[EAM (force field)] tetragonal Au4Ti (I4/m), (110) surface, film thickness 13.6 Å: specific surface energy = 1.16 J/m^2
[r2SCAN meta-GGA] W2B (I4/mcm): unit-cell parameter a = 5.561 Å, lattice parameter c = 4.759 Å [measured: a = 5.564 Å (tetragonal)]
[DFT (PBE)] LaPd3Se4 (Pm-3n), neutral Pd vacancy, 32-atom cell: theoretical E_gap (HOMO-LUMO) = 0.000 eV
[r2SCAN meta-GGA] α-Sn (Fd-3m): electronic density of states near the Fermi level (within about 0.4 eV) = 0.066 states/eV per atom
[DFT (PBE)] monoclinic Pb5S2Se3 (C2/m), (110) surface, film thickness 12.3 Å: specific surface energy = 0.32 J/m^2
[DFT-LDA] tetragonal bismuth oxyselenide (I4/mmm), (101) surface, film thickness 3.7 Å: CBM depth below vacuum = 3.64 eV
[DFT (PBE)] ilmenite lithium metaniobate, neutral niobium antisite on the lithium site (Nb_Li), calculated in a cell of 40 atoms: net spin magnetisation per cell = 1.999 Bohr magnetons
[DFT (PBEsol)] tetragonal Cd2S2SeSn (I4mm), aluminum replacing tin (Al_Sn), 1 in every 5 substituted: electronic density of states near the Fermi level (within about 0.4 eV) = 0.089 states/eV per atom